We ran LAK on Ni₆TiSiGe₃ (P6̄m2, hexagonal) (remark: doubtful: it includes the strain energy of another functional's geometry) and found that its enthalpy of formation is -0.3 eV/atom.
When YInSe3 (R3m) is calculated with rVV10, the lowest optical-branch frequency at the BZ center (negative for an imaginary mode) is 29.42 cm⁻¹.
When a slab model of the (110) surface of CaLaS₂ (roughly 12 Å in thickness, a {100} face of the cubic parent, outermost calcium substituted with magnesium) is calculated with PBEsol, the avg. NN distance r_NN is 2.739 angstrom, the distance between the outermost atomic planes is 8.708 angstrom and the minimum distance d_min from a substitution site to any atom in the rest of the slab is 2.530 angstrom.
When a neutral Pd vacancy (site 2 of 4) in Ca2ZrPd9 (P4/mmm) (24-atom cell, from the pure elements) is calculated with r2SCAN, the formation energy is 0.9 eV.